Simulation summary

antipolar orthorhombic (Pbca) ZrO2 with Ce on 6.25% of the cation sites, clamped to the polar phase's (111) plane at -3% biaxial strain, in its own lowest orientation, one quasi-random Zr30Ce2O64 cell
functional: DFT (LDA)
remark: not checked against measurements
smallest of the three pseudocubic lattice parameters: 4.974 Å
second-longest pseudocubic lattice parameter: 5.002 Å
max(apc, bpc, cpc): 5.163 Å

tetragonal (P42/nmc) HfO2 with Gd on 6.25% of the cation sites and F on 3.12% of the anion sites, stress-free, one quasi-random Hf30Gd2O62F2 cell
functional: DFT-HSE06
remark: not checked against measurements; the tetragonal cell is distorted, and is tetragonal only on average
smallest of the three pseudocubic lattice parameters: 5.094 Å
second-longest pseudocubic lattice parameter: 5.114 Å
max(apc, bpc, cpc): 5.237 Å

P21/c monoclinic phase of HfO2 with Gd dopants on 12.5% of cation sites and Ta co-dopants on 12.5%, zero external stress, random alloy modelled by one Hf24Gd4Ta4O64 SQS
functional: DFT-PBEsol
remark: not checked against measurements
smallest of the three pseudocubic lattice parameters: 5.122 Å
second-longest pseudocubic lattice parameter: 5.214 Å
max(apc, bpc, cpc): 5.286 Å

zinc-doped Hf0.5Zr0.5O2, monoclinic P21/c polymorph, 3.12% cation-site substitution, 1.56% of O sites vacant as compensation, polar-phase (001) in-plane lattice, ε∥ = -2%, this phase in its lowest-energy epitaxial orientation, single quasirandom Zr16Hf15ZnO63 supercell
functional: DFT-r2SCAN
remark: not checked against measurements
smallest of the three pseudocubic lattice parameters: 4.948 Å
second-longest pseudocubic lattice parameter: 5.155 Å
max(apc, bpc, cpc): 5.385 Å